ordered KCuSe0.75S0.25 (space group No. 44)
functional: vdW-DF-cx
remark: doubtful: it includes the strain energy of another functional's geometry
energy of mixing from KCuSe and KCuS in the P63/mmc structure: 4.392 meV/atom